PBE predicts that ScZrCu2 (1 1 0) (P4/mmm, #123) (4.5 Å film) has a density of states within about 0.2 eV of the Fermi level of 1.373 states/eV per atom. PBEsol predicts that Pb2SeTe (11-20) (R-3m, #166) (4.4 Å film) has an ionization potential of 4.76 eV. PBE+D3(BJ) predicts that a nanosheet of Bi4SeS5 (Pm, #6) (2 layers) (remark: doubtful) has an ionization potential of 5.72 eV. PBEsol predicts that a neutral lithium vacancy defect (next to 4 Bi and 4 Li) in cubic lithium bismuthide (32-atom cell, Li-rich) (remark: doubtful) has a defect formation energy of 1.13 eV. PBE+D3(BJ) predicts that a neutral selenium-on-tin antisite (site 3 of 4) in Sn4S5Se3 (Pm, #6) (24-atom cell, from the pure elements) has a defect formation energy of 1.83 eV. r2SCAN predicts that the (100) surface of PtNi3Al4 (Cmmm) (11.6 Å film) has a density of states within about 0.2 eV of the Fermi level of 0.466 states/eV per atom. PBE+D3(BJ) gives SnMoSeS3 (Pm, #6) a mean distance from Se to its 3 nearest neighbours of 2.656 Å and a mean distance from S to its 3 nearest neighbours of 2.495 Å. HSE06@PBE predicts that BiSb3Se2Te4 (Pm, #6) has a calculated smallest direct gap of 0.438 eV. PBE gives a neutral Se vacancy (site 2 of 4) in HfZrSn4S8Se4 (P1) (36-atom cell) (remark: doubtful: the moment doesn't fit the electron count, so bands are partly filled on this k-mesh) a net spin moment of the cell of 1.656 μB and a largest spin moment on one atom of 0.586 μB. PBE+U gives a neutral O vacancy (site 2 of 4) in BaSr2Ti3O9 (Cmmm) (30-atom cell) a largest spin moment on one atom of 0.440 μB. PBE+D3(BJ) gives a nanosheet of VSnS4 (P2/m, #10) (1 layer) (remark: doubtful: the cell's symmetry or starting geometry may have kept it from a lower structure) a density of states within about 0.2 eV of the Fermi level of 0.444 states/eV per atom and a spin polarisation near the Fermi level of 70.68 %. PBEsol gives SrIn2SbP (11-20) (P63mc, #186) (8.8 Å film) (remark: doubtful: it includes the strain energy of another functional's geometry) a surface energy of 0.63 J/m².